substitutional nitrogen at the O site in the 180° polarization domain wall lying on (010) in Pca2_1 Hf0.5Zr0.5O2, with the tetragonal pattern reversed and the polar layers in register, which is locally Pbca, cations ordered in planes that alternate along c, charge -1, defect at (0.25, 0.25, 0.25) of the non-polar parent's cell, 4-fold O site, one defect per 53 Å² of wall, wall moving with oxygen crossing the cation plane by LDA on r2SCAN+rVV10 geometries (remark: not checked against measurements) => barrier for the same area of wall without the defect 0.766 eV